Calculations on an O atom (bonded to 2 In and 1 Ga; 1.81 Å from the defect) at an O vacancy (charge +2; the missing O was bonded to 1 In, 1 Ga and 1 Zn; nearest metals In at 1.9 Å, Zn at 2.0 Å, Ga at 2.5 Å, Ga at 3.1 Å and Ga at 3.3 Å) in a-InGaZnO4 (cooling rate 270 K/ps) with r2SCAN (remark: such values missed their lab check; a learned potential made the glass) yield a quadrupole coupling C_Q of ¹⁷O of 5.77 MHz and a field-gradient asymmetry η of 0.44.